Computed values

DFT-r2SCAN run on rhombohedral As3Ga2In2Sb [R3m, no. 160], (11-20) surface plane, slab thickness = 10.6 Å finished: CBM depth below vacuum = 4.0 eV